Calculated properties

bare (110) surface of NiAl, ordered monolayer of the phosphonic acid C8H19O3P (R-PO(OH)2 → RPO3H* + ½ H2, R = octyl), 3.46 molecules per nm², 2 per cell by optB88-vdW on rev-vdW-DF2 geometries (remark: not checked against measurements; noisy by about 0.05 eV) -> substrate workfunction (WF) before SAM deposition 4.90 eV
bare (110)-oriented niobium surface, ordered monolayer of the carboxylic acid C19H38O2 (R-COOH → RCOO* + ½ H2, R = octadecyl), 3.72 molecules per nm², 2 per cell by optB88-vdW on rev-vdW-DF2 geometries (remark: not checked against measurements; noisy by about 0.05 eV) -> substrate workfunction (WF) before SAM deposition 4.70 eV